## Ho2RuB6 [Pbam]
DFT-r2SCAN results
unscreened Drude plasma frequency ħω_p: 1.71 eV
minimum unscreened ħω_p over polarizations: 1.29 eV
lowest plasmon excitation energy: 20.20 eV
absorptance averaged over the solar spectrum in the opaque limit: 54 %
fraction of daylight transmitted by a 10-nm-thick film: 23 %
hyperbolic bandwidth: 0.00 eV

## SrCo2AsP [I4mm]
DFT-r2SCAN results
unscreened Drude plasma frequency ħω_p: 4.08 eV
minimum unscreened ħω_p over polarizations: 2.47 eV
lowest plasmon excitation energy: 16.00 eV
absorptance averaged over the solar spectrum in the opaque limit: 50 %
fraction of daylight transmitted by a 10-nm-thick film: 39 %
hyperbolic bandwidth: 0.00 eV

## Pd5In [Cmmm]
DFT-r2SCAN results
unscreened Drude plasma frequency ħω_p: 5.17 eV
minimum unscreened ħω_p over polarizations: 4.62 eV
LSPR quality factor −ε′/ε″ (λ = 633 nm): 0.59
absorptance averaged over the solar spectrum in the opaque limit: 32 %
fraction of daylight transmitted by a 10-nm-thick film: 27 %
hyperbolic bandwidth: 0.00 eV

## Sc2NiSi [Amm2]
DFT-r2SCAN results
unscreened Drude plasma frequency ħω_p: 3.37 eV
minimum unscreened ħω_p over polarizations: 1.39 eV
lowest plasmon excitation energy: 15.04 eV
LSPR quality factor −ε′/ε″ (λ = 633 nm): 0.17
absorptance averaged over the solar spectrum in the opaque limit: 43 %
fraction of daylight transmitted by a 10-nm-thick film: 29 %